crystal	space group	case	functional	remark	result	experiment
tetragonal Ni5Zn2Al3	No. 123	-	rev-vdW-DF2	-	density of states within about 0.2 eV of the Fermi energy 0.502 states/eV per atom	-
monoclinic Bi2SbGaTe6	No. 8	-	rev-vdW-DF2	doubtful	density of states within about 0.2 eV of the Fermi energy 0.157 states/eV per atom	-
trigonal InAl2BSb4	No. 156	-	SCAN	-	density of states within about 0.2 eV of the Fermi energy 0.069 states/eV per atom	-
orthorhombic FeCoB	No. 69	-	DFT-r2SCAN	-	density of states within about 0.2 eV of the Fermi energy 0.518 states/eV per atom; spin polarization P close to the Fermi level -58.06 %; maximum site-projected spin moment 2.443 Bohr magnetons	-
Ni3Cu3Sn2	Pmm2	+0.5% biaxial strain in the (001) plane	TPSS	-	density of states within about 0.2 eV of the Fermi energy 0.535 states/eV per atom	-
tetragonal RbAsTe2	No. 127	using the KAsTe2 cell parameters	DFT-r2SCAN	-	density of states within about 0.2 eV of the Fermi energy 0.612 states/eV per atom	-
hexagonal Ti3Co3Ge2Si	No. 174	-	SCAN	-	density of states within about 0.2 eV of the Fermi energy 0.678 states/eV per atom	-
tetragonal CoNi	No. 123	-	DFT (LDA)	-	density of states within about 0.2 eV of the Fermi energy 1.215 states/eV per atom; spin polarization P close to the Fermi level -69.89 %; maximum site-projected spin moment 1.592 Bohr magnetons	CoNi (Fm-3m): ordered moment = 1.8 μB (for Co, neutron diffraction)